compound  symmetry  case  method  remark  result
SnSi3  P3  -  DFT (PBE)  -  density 3.545 g/cm³; mean distance to the nearest neighbour 2.431 Å; lattice constant a 7.018 Å; lattice constant c 6.687 Å; mean distance from the Sn site to its 4 nearest neighbours 2.642 Å
CoAl  P213  +1% uniaxial strain along [001]  DFT (PBEsol)  -  density of states within about 0.2 eV of the Fermi level 0.784 states/eV per atom; energy relative to the unstrained cell 0.916 meV/atom; uniaxial stress, positive in tension 2.528 GPa
Mo2Ru2CP3  P3m1  +2.25% biaxial strain in the (0001) plane  DFT (PBE)  -  calculated band gap 0.00 eV
trigonal Co10CuNi  P3m1  (0001) biaxial strain, ε = +0.8%  MACE-MPA-0 (machine-learned potential)  -  volume 11.1 Å³ per atom
tetragonal Al2In  I4/mmm  -  DFT (PBEsol)  -  volume 19.4 Å³ per atom
hexagonal CGePb2  P-6m2  -  rev-vdW-DF2  doubtful  mean Fermi velocity 4.711 10⁵ m/s
rhombohedral C2HfTa  R-3m  -  PET-MAD-S 1.6 (machine-learned potential)  -  volume 11.7 Å³ per atom
tetragonal ordered Hf0.5Ti0.5O2  I-4m2  -  PET-MAD-S 1.6 (machine-learned potential)  without LO-TO splitting  highest zone-center phonon 676 cm⁻¹